Computed values

amorphous InGaZnO4 (cooled at 3 K/ps), Ga atom (neighbours O at 1.80, 1.81 and 1.88 Å; nearest metal In at 2.93 Å; 1.71 Å from the defect) with the most spin in its sphere at an O vacancy (charge +1; the missing O was bonded to 2 In and 1 Ga; nearest metals Ga at 1.7 Å, In at 1.9 Å, In at 2.4 Å, Zn at 3.2 Å and Zn at 3.3 Å) | HSE06 on r2SCAN geometries (remark: a learned potential made the glass; this form is never the stable one in HSE06) | net s spin on the atom (in its PAW sphere) 0.061 electrons | net p spin on the atom (in its PAW sphere) 0.101 electrons | net d spin on the atom (in its PAW sphere) 0.015 electrons
amorphous gallium zinc oxide with an atomic Ga:Zn ratio of 5:1, Ga atom (neighbours O at 1.86, 1.92, 1.92, 1.94 and 2.02 Å; nearest metal Ga at 2.82 Å; 4.04 Å from the defect) at interstitial H (charge 0; as H on metal; nearest metals Ga at 2.0 Å, Ga at 2.4 Å, Ga at 2.9 Å, Ga at 3.0 Å and Ga at 3.0 Å) | HSE06 on r2SCAN geometries (remark: a learned potential made the glass; this form is never the stable one in HSE06) | net s spin on the atom (in its PAW sphere) 0.001 electrons | net p spin on the atom (in its PAW sphere) 0.002 electrons | net d spin on the atom (in its PAW sphere) 0.001 electrons
amorphous mixed oxide of indium, gallium and zinc in the atomic proportions 2:1:1, In atom (neighbours O at 2.05, 2.05, 2.10, 2.17 and 2.35 Å; nearest metal In at 3.29 Å; 4.83 Å from the defect) at an O vacancy (charge +1; the missing O was bonded to 3 In and 1 Ga; nearest metals In at 1.9 Å, Ga at 2.2 Å, In at 2.7 Å, In at 3.4 Å and In at 3.6 Å) | HSE06 on r2SCAN geometries (remark: a learned potential made the glass; this form is never the stable one in HSE06) | net s spin on the atom (in its PAW sphere) 0.005 electrons | net p spin on the atom (in its PAW sphere) 0.004 electrons | net d spin on the atom (in its PAW sphere) 0.001 electrons
amorphous In-Zn oxide (In:Zn = 1:2), In atom (neighbours O at 2.03, 2.08 and 2.13 Å; nearest metal Zn at 2.66 Å; 3.22 Å from the defect) with the most spin in its sphere at an O vacancy holding one H (charge 0; as H on metal; the missing O was bonded to 3 Zn; nearest metals Zn at 1.6 Å, Zn at 1.7 Å, Zn at 2.8 Å, Zn at 3.1 Å and In at 3.2 Å) | HSE06 on r2SCAN geometries (remark: a learned potential made the glass; this form is never the stable one in HSE06) | net s spin on the atom (in its PAW sphere) 0.077 electrons | net p spin on the atom (in its PAW sphere) 0.086 electrons | net d spin on the atom (in its PAW sphere) 0.015 electrons
amorphous mixed oxide of indium, gallium and zinc in the atomic proportions 5:1:6, In atom (neighbours O at 2.08, 2.12, 2.13, 2.18 and 2.20 Å; nearest metal Zn at 3.04 Å; 4.82 Å from the defect) at an O vacancy (charge +1; the missing O was bonded to 2 In and 2 Zn; nearest metals In at 2.0 Å, Zn at 2.1 Å, In at 2.2 Å, Zn at 2.6 Å and Ga at 3.6 Å) | LAK on r2SCAN geometries (remark: a learned potential made the glass; this form is never the stable one in HSE06) | net s spin on the atom (in its PAW sphere) 0.001 electrons | net p spin on the atom (in its PAW sphere) 0.001 electrons | net d spin on the atom (in its PAW sphere) 0.000 electrons
amorphous In-Ga-Zn oxide (In:Ga:Zn = 1:2:1), O atom (neighbours Ga at 1.82 Å (which has 4 O), Zn at 1.99 Å (4 O), In at 2.16 Å (4 O); 3.06 Å from the defect) at an O vacancy (charge +1; the missing O was bonded to 1 In and 2 Ga; nearest metals Ga at 1.7 Å, In at 1.8 Å, Ga at 2.8 Å, Zn at 3.3 Å and Ga at 3.4 Å) | HSE06 on r2SCAN geometries (remark: a learned potential made the glass; this form is never the stable one in HSE06) | net s spin on the atom (in its PAW sphere) 0.006 electrons | net p spin on the atom (in its PAW sphere) 0.076 electrons
amorphous mixed oxide of indium, gallium and zinc in the atomic proportions 1:4:1, Ga atom (neighbours O at 1.82, 1.83 and 1.89 Å; nearest metal Ga at 2.89 Å; 1.87 Å from the defect) at an O vacancy (charge +1; the missing O was bonded to 3 Ga; nearest metals Ga at 1.7 Å, Ga at 1.9 Å, Ga at 2.6 Å, Zn at 3.4 Å and Ga at 3.4 Å) | LAK on r2SCAN geometries (remark: a learned potential made the glass; this form is never the stable one in HSE06) | net s spin on the atom (in its PAW sphere) 0.029 electrons | net p spin on the atom (in its PAW sphere) 0.051 electrons | net d spin on the atom (in its PAW sphere) 0.014 electrons
amorphous indium gallium oxide with an atomic In:Ga ratio of 1:1, In atom (neighbours O at 2.07, 2.10, 2.10, 2.29, 2.32 and 2.55 Å; nearest metal Ga at 3.18 Å; 4.02 Å from the defect) at an O vacancy (charge +1; the missing O was bonded to 3 Ga; nearest metals Ga at 1.8 Å, Ga at 2.0 Å, Ga at 2.5 Å, In at 3.4 Å and Ga at 3.9 Å) | r²SCAN (remark: a learned potential made the glass; it may ionize in a larger cell; this form is never the stable one in HSE06) | net s spin on the atom (in its PAW sphere) 0.006 electrons | net p spin on the atom (in its PAW sphere) 0.004 electrons | net d spin on the atom (in its PAW sphere) 0.001 electrons